When the etch step *TaOCl + *Cl → TaOCl2(g) (the Ta is an adatom, and takes Cl from the terrace) on Ta(110) with 0.8 Cl per nm² on its terrace (1.23 nm² cell) is calculated with r2SCAN+rVV10, the Ta-Cl separation at the saddle point (bond formed in the reaction) is 2.73 Å, the Ta-Cl distance at the transition state, a bond that the reaction breaks, shorter of two is 3.50 Å, the Ta-Cl distance at the transition state, a bond that the reaction breaks, longer of two is 4.76 Å and the lower bound on the magnitude of the transition-state imaginary frequency is 74 cm^-1.